First-principles data

zincblende ClCu (F-43m) by DFT-PBEsol → direction-averaged hole mass mh (harmonic mean) 0.696 mₑ [experimental value: hole mass 1.8 m_e (from exciton reduced and total masses, exciton spectroscopy)]
trigonal ordered K0.5Li0.5S (P3m1) by PET-OMat-S (machine-learned potential) (remark: without LO-TO splitting) → highest phonon wavenumber at q = 0 (without LO–TO splitting) 455 cm-1